Computed values

reaction CH3C(CH2)C(CH3)CH3* → dmbd* + H* on Ru(0001), dmbd: 2,3-dimethylbutadiene; harmonic transition-state theory on r2SCAN+rVV10//rev-vdW-DF2 (remark: the same calculation in rev-vdW-DF2 missed its lab check on barriers); lg(k_fwd/s⁻¹) at 200 °C 11.6; lg(k_fwd/s⁻¹) at 300 °C 11.8; lg(k_fwd/s⁻¹) at 400 °C 11.9; log10 k_b (s⁻¹ per site, unit coverages) at 300 °C 4.8
the reaction MoH2Cp2* → MoHCp2* + H* on Mo(110) precovered with 4.6 NH per nm², 1.75 nm² cell; harmonic transition-state theory on rev-vdW-DF2 (remark: this method missed its lab check on clean surfaces' barriers; may be too fast, as any rise to the separated fragments isn't counted); lg(k_fwd/s⁻¹) at 200 °C 11.8; lg(k_fwd/s⁻¹) at 300 °C 12.1; lg(k_fwd/s⁻¹) at 400 °C 12.3; log10 of the reactive sticking probability at 300 °C, assuming no blocking by the layer 0.0